Calculated properties

rev-vdW-DF2 gives selenium replacing tellurium (site 1 of 2) in MgCdTe2 (Pmc21) (Se doping level: 12.5%) a calculated widest gap in the density of states around E_F of 1.212 eV and a calculated electronic gap between occupied and empty levels of 1.212 eV.
optB88-vdW predicts that Rb2Hg3Sn2S8 (P-1) has a CBM effective mass of 0.28 mₑ.
DFT-r2SCAN gives calcium replacing silver in AgAlS2 (P3m1) (1 in every 9 substituted) a unit-cell parameter a of 3.530 Å, a lattice constant c of 7.010 Å, a mean dopant–neighbour distance over the 4 closest atoms of 2.678 Å and a relative change in mean atomic volume of 3.097 %.
DFT-r2SCAN gives Sr2WO5 (C2) a ρ_calc of 5.232 g cm⁻³, a mean distance to the closest neighbouring atom of 2.008 Å, a unit-cell parameter a of 10.83 Å, a lattice constant b of 4.592 Å, a lattice constant c of 6.684 Å and an angle β between the conventional lattice vectors a and c of 123.0 degrees.
r2SCAN+rVV10 gives CdGeAsP (I212121) a calculated band-gap energy of 0.6 eV.
DFT (LDA) predicts that CuSiAsS (R3m) (remark: doubtful: the gap is so narrow that the bands may be inverted) has a CBM effective mass of 0.23 mₑ.
DFT-PBEsol predicts that a neutral hydrogen interstitial in RuRh2Al3 (P4/mmm) (supercell of 24 atoms) has a density of electronic states g(E) within roughly 0.4 eV on either side of the Fermi level of 0.243 states/eV per atom.
DFT-HSE06 gives a nanosheet of Tl2HfSe3 (P21/m) (2 monolayers) a calculated band-gap energy of 1.2 eV.
DFT-PBEsol gives a neutral hydrogen interstitial in Ga7AlP8 (Pm) (32-atom supercell, elemental reference states) a ΔE_f of 1.8 eV.
DFT-r2SCAN predicts that a neutral missing gold atom (14-fold site) in BaAu8Cu4 (C2/m) (supercell of 26 atoms) has a mean radial displacement of the defect's first coordination shell (positive outward) of -0.021 Å and a maximum atomic displacement in the host lattice of 0.131 Å.
PET-OMAD-S (machine-learned potential) predicts that the (001) surface of CaLa2Zn (Immm) (18.4 Å film) has a surface energy γ of 1.1 J m-2.
DFT (LDA) predicts that the (010) Pb5CdS6 surface (C2/m) (slab thickness = 6.2 Å) (remark: doubtful: it includes the strain energy of another functional's geometry) has a surface energy γ of 0.7 J m-2.